First-principles data

CaLaMg2Au4 (space group R-3m); r²SCAN; V_zz(Ca) -1.24 ×10²¹ V/m²; EFG asymmetry parameter η at the Ca site 0.00; Ca quadrupolar coupling constant C_Q (absolute value) 1.22 MHz; highest nuclear quadrupole resonance frequency of calcium 0.262 MHz; V_zz(La) -6.98 ×10²¹ V/m²; EFG asymmetry parameter η at the La site 0.00
Ru2I5Cl (space group Amm2); r2SCAN+rVV10; V_zz(Ru) 14.3 ×10²¹ V/m²; EFG asymmetry parameter η at the Ru site 0.11; Ru quadrupolar coupling constant C_Q (absolute value) 160 MHz; highest nuclear quadrupole resonance frequency of ruthenium 47.8 MHz; V_zz(Cl) -20.0 ×10²¹ V/m²; EFG asymmetry parameter η at the Cl site 0.05
TlAsO2 (space group Cc); r2SCAN+rVV10; V_zz(Tl) 9.66 ×10²¹ V/m²; EFG asymmetry parameter η at the Tl site 0.15; V_zz(As) -29.9 ×10²¹ V/m²; EFG asymmetry parameter η at the As site 0.37; As quadrupolar coupling constant C_Q (absolute value) 225 MHz; highest nuclear quadrupole resonance frequency of arsenic 115 MHz
PdAu8Al2 (space group C2/m); r²SCAN; V_zz(Pd) -1.60 ×10²¹ V/m²; EFG asymmetry parameter η at the Pd site 0.33; Pd quadrupolar coupling constant C_Q (absolute value) 25.5 MHz; highest nuclear quadrupole resonance frequency of palladium 7.49 MHz; V_zz(Al) 0.91 ×10²¹ V/m²; EFG asymmetry parameter η at the Al site 0.88
BaMgAg2Ga (space group Imm2); r²SCAN; V_zz(Ba) -3.46 ×10²¹ V/m²; EFG asymmetry parameter η at the Ba site 0.50; Ba quadrupolar coupling constant C_Q (absolute value) 19.7 MHz; highest nuclear quadrupole resonance frequency of barium 10.3 MHz; V_zz(Mg) 0.90 ×10²¹ V/m²; EFG asymmetry parameter η at the Mg site 0.66
FrAtCl4 (space group C2/c); r2SCAN+rVV10; V_zz(Fr) 10.8 ×10²¹ V/m²; EFG asymmetry parameter η at the Fr site 0.57; V_zz(At) -397 ×10²¹ V/m²; EFG asymmetry parameter η at the At site 0.02
SrCu2GaSe4 (space group I-42m); r²SCAN; V_zz(Sr) 0.01 ×10²¹ V/m²; V_zz(Cu) 1.64 ×10²¹ V/m²; EFG asymmetry parameter η at the Cu site 0.00; Cu quadrupolar coupling constant C_Q (absolute value) 8.71 MHz; highest nuclear quadrupole resonance frequency of copper 4.36 MHz; V_zz(Ga) -0.12 ×10²¹ V/m²
Ba4GeSb4 (space group P42/nmc); r2SCAN+rVV10; V_zz(Ba) -3.93 ×10²¹ V/m²; EFG asymmetry parameter η at the Ba site 0.62; Ba quadrupolar coupling constant C_Q (absolute value) 22.4 MHz; highest nuclear quadrupole resonance frequency of barium 11.9 MHz; V_zz(Ge) -0.07 ×10²¹ V/m²; EFG asymmetry parameter η at the Ge site 0.00
CrHfN2 (space group I41/amd); r²SCAN; V_zz(N) 2.72 ×10²¹ V/m²; EFG asymmetry parameter η at the N site 0.72; N quadrupolar coupling constant C_Q (absolute value) 1.34 MHz; highest nuclear quadrupole resonance frequency of nitrogen 1.25 MHz
SrNb4O11 (space group P6322); r²SCAN; V_zz(Sr) -1.76 ×10²¹ V/m²; EFG asymmetry parameter η at the Sr site 0.00; Sr quadrupolar coupling constant C_Q (absolute value) 13.0 MHz; highest nuclear quadrupole resonance frequency of strontium 2.16 MHz
Ca2Cu7Zn (space group P-4m2); r²SCAN; V_zz(Ca) 1.11 ×10²¹ V/m²; EFG asymmetry parameter η at the Ca site 0.22; Ca quadrupolar coupling constant C_Q (absolute value) 1.10 MHz; highest nuclear quadrupole resonance frequency of calcium 0.234 MHz; V_zz(Zn) 1.55 ×10²¹ V/m²; EFG asymmetry parameter η at the Zn site 0.00
ZrMn11B (space group P1); r²SCAN; V_zz(Zr) 2.86 ×10²¹ V/m²; EFG asymmetry parameter η at the Zr site 0.38; Zr quadrupolar coupling constant C_Q (absolute value) 12.2 MHz; highest nuclear quadrupole resonance frequency of zirconium 3.55 MHz; V_zz(B) -0.96 ×10²¹ V/m²; EFG asymmetry parameter η at the B site 0.78